Computed values

Ru-Al compound Ru2Al3 (I4/mmm, No. 139), freestanding 0.44-nm-thick (110)-oriented thin film, 2 atomic layers
functional: RPBE on rescaled r2SCAN geometries
remark: not checked against measurements
excess energy with respect to bulk at 0 K: 0.767 eV per atom
(E − E_bulk)/A at 0 K (A the nominal surface area): 1.93 J/m²

Ni2Al3 (P-3m1), free-standing 0.2 nm thick (11-20) film, 1 atomic layer
functional: RPBE on rescaled r2SCAN geometries
remark: not checked against measurements
excess energy with respect to bulk at 0 K: 1.254 eV per atom
(E − E_bulk)/A at 0 K (A the nominal surface area): 1.44 J/m²

titanium nitride TiN (Fm-3m, No. 225), freestanding 1.84-nm-diameter nanowire oriented along the [110] direction, 84 atoms per repeat, as Ti42N42
functional: RPBE on rescaled r2SCAN geometries
remark: not checked against measurements
excess energy with respect to bulk at 0 K: 0.288 eV per atom
(E − E_bulk)/A at 0 K (A the nominal surface area): 2.19 J/m²

Au-Al compound AuAl2 (Fm-3m, No. 225), freestanding 1.1-nm-thick (100)-oriented thin film, 7 atomic layers, both faces Al-terminated
functional: RPBE on rescaled r2SCAN geometries
remark: not checked against measurements
excess energy with respect to bulk at 0 K with metallic aluminum as the reference for surplus atoms: 0.289 eV per atom
E_excess/A_nominal at 0 K (surplus atoms vs. metallic Al): 1.37 J/m²